DFT results

compound; space group; system; functional; result; observed
Zr3Ta3Pb4; Amm2; -; PBE; "unit-cell edge length a 3.682 Å; b-axis length 10.96 Å; cell length c 11.11 Å; D_calc 12.20 g cm⁻³; mean distance to the closest neighbouring atom 2.910 Å"; -
Ti2Nb3CrN6; P3m1, trigonal; ε_[11-20] = -2%, uniaxial; PBEsol; "unit-cell edge length a 3.015 Å; cell length c 14.94 Å; D_calc 7.298 g cm⁻³; mean distance to the closest neighbouring atom 2.106 Å; minimum distance from Cr to its nearest neighbors 2.042 Å; first-shell Cr bond distance (max.) 2.072 Å"; -
SnZnSSe; P-6m2; at 1 GPa; rev-vdW-DF2; "unit-cell edge length a 3.856 Å; cell length c 17.16 Å; D_calc 4.437 g cm⁻³; mean distance to the closest neighbouring atom 2.482 Å; minimum distance from S to its nearest neighbors 2.232 Å; first-shell S bond distance (max.) 2.232 Å"; -
Pd4Se; P-421c, tetragonal; ε_[001] = +1.5%, uniaxial; r2SCAN; "unit-cell edge length a 5.246 Å; cell length c 5.782 Å; D_calc 10.53 g cm⁻³; mean distance to the closest neighbouring atom 2.465 Å; minimum distance from Pd to its nearest neighbors 2.465 Å; first-shell Pd bond distance (max.) 3.112 Å"; "unstrained Pd4Se (P-421c): density 10.74 g/cm³ (pycnometry); unstrained Pd4Se (tetragonal, P-421c): a = 5.232, c = 5.647 Å"
PbZnS2; R-3m, rhombohedral; -3% (0001) biaxial strain; rev-vdW-DF2; "unit-cell edge length a 3.807 Å; cell length c 47.35 Å; D_calc 5.643 g cm⁻³; mean distance to the closest neighbouring atom 2.478 Å; minimum distance from Pb to its nearest neighbors 2.667 Å; first-shell Pb bond distance (max.) 2.667 Å"; -
BiSbTe2; P3m1, trigonal; +1.2% (0001) biaxial strain; PBE+D3(BJ); "unit-cell edge length a 4.413 Å; cell length c 23.27 Å; D_calc 7.438 g cm⁻³; mean distance to the closest neighbouring atom 3.071 Å; minimum distance from Te to its nearest neighbors 3.024 Å; first-shell Te bond distance (max.) 3.401 Å"; -
Al2PAs; P3m1; +3.6% biaxial strain in the (0001) plane; PBE; "unit-cell edge length a 4.106 Å; cell length c 6.413 Å; D_calc 2.835 g cm⁻³; mean distance to the closest neighbouring atom 2.441 Å; minimum distance from Al to its nearest neighbors 2.399 Å; first-shell Al bond distance (max.) 2.507 Å"; -
Pt5Pd3Si8; Pm, monoclinic; pressure: 4.5 GPa; PBEsol; "unit-cell edge length a 5.517 Å; b-axis length 3.533 Å; cell length c 11.85 Å; D_calc 10.92 g cm⁻³; mean distance to the closest neighbouring atom 2.416 Å"; -
beta-LaSc3B4O12; R32, rhombohedral; ε_[1-100] = -2%, uniaxial; PBEsol; "unit-cell edge length a 9.702 Å; cell length c 7.962 Å; D_calc 3.849 g cm⁻³; mean distance to the closest neighbouring atom 1.531 Å; minimum distance from O to its nearest neighbors 1.372 Å; first-shell O bond distance (max.) 1.385 Å"; unstrained LaSc3B4O12 (phase not stated): density 3.8 g/cm³ (single crystal)
InScO3; C2/m; -; PBE; "unit-cell edge length a 12.10 Å; b-axis length 3.253 Å; cell length c 6.902 Å; D_calc 5.283 g cm⁻³; mean distance to the closest neighbouring atom 2.070 Å; lattice angle β of the conventional cell 106.0 °"; -
Co3NiSi8; C2/m, monoclinic; ε_[001] = -3.6%, uniaxial; PBE; "unit-cell edge length a 12.78 Å; b-axis length 3.857 Å; cell length c 6.348 Å; D_calc 4.968 g cm⁻³; mean distance to the closest neighbouring atom 2.300 Å; minimum distance from Ni to its nearest neighbors 2.332 Å"; -
KMn2F7; Cmmm, orthorhombic; -; PBE+U; "unit-cell edge length a 6.246 Å; b-axis length 12.18 Å; cell length c 3.858 Å"; -